Calculated properties

N12 predicts that a neutral bismuth monovacancy (V_Bi) in tetragonal Ga2PBi (No. 122) (simulation box of 32 atoms) has a computed gap between filled and empty levels of 0.000 eV. HSE06+D3 gives an isolated sheet of monoclinic In2BiSb3Te9 (No. 8) (1 ML) an ionization energy of 5.24 eV. PBEsol predicts that a tetragonal ZnCu4Ni4(001) slab (No. 139) (7.1-Å-thick slab) has a work function of 4.92 eV. HISS predicts that a neutral tin monovacancy (V_Sn) (site 1 of 5) in orthorhombic ZnSn7O8 (No. 38) (simulation box of 32 atoms) has a computed widest gap near the Fermi level of 1.507 eV and a computed gap between filled and empty levels of 0.154 eV. SG4 predicts that a tetragonal Au2Yb(110) slab (No. 139) (10.3-Å-thick slab) (remark: doubtful: it includes the strain energy of another functional's geometry) has a surface energy of 0.77 J/m2. HSE06 gives a cubic RhRuHf2(110) slab (No. 225) (9.1-Å-thick slab) a work function of 4.37 eV. PBEsol gives a neutral magnesium monovacancy (V_Mg) in NiAs-type magnesium selenide (No. 194) (simulation box of 36 atoms) (remark: doubtful: the moment doesn't fit the electron count, so bands are partly filled on this k-mesh) a computed widest gap near the Fermi level of 2.276 eV and a computed gap between filled and empty levels of 0.000 eV. As measured, undoped MgSe (zincblende, F-43m) has a band gap of 4.0 eV. AM05 predicts that a cubic OsSr2H6(110) slab (No. 225) (5.3-Å-thick slab) has an ionization energy of 3.32 eV. PET-OMat-S (machine-learned potential) gives rock-salt ScN (Fm-3m) a shear modulus (Hill average) of 152.5 GPa, a Young's modulus (Hill average) of 363.3 GPa, an elastic constant C11 of 379.3 GPa, an elastic constant C12 of 104.4 GPa, an elastic constant C44 of 163.5 GPa and a Poisson's ratio (Hill average) of 0.191. HSEsol gives orthorhombic Pt3Cs2Te4 (No. 69) a computed band gap of 1.80 eV. PBEsol predicts that orthorhombic SnAg2Ba5 (No. 69) has a lattice constant a of 12.56 Å, a lattice constant b of 12.57 Å and a lattice constant c of 15.58 Å. HSE06 gives an orthorhombic Ni3PtCo2(010) slab (No. 38) (3.9-Å-thick slab) (remark: doubtful: the run may have ended in a false, metastable or unconverged electronic or spin state) a density of states within about 0.2 eV of the Fermi level of 0.222 states/eV per atom, a spin polarisation near the Fermi level of 16.43 % and a largest spin moment on one atom of 2.316 μB.